* HfNbTiGeO8 [#16]: MACE-MPA-0 (machine-learned potential) (remark: doubtful: the cell and its end members may not have kept one structure) enthalpy of mixing ΔH_mix from the P422 end members HfNbTi2O8 and HfNbGe2O8 -19.68 meV/atom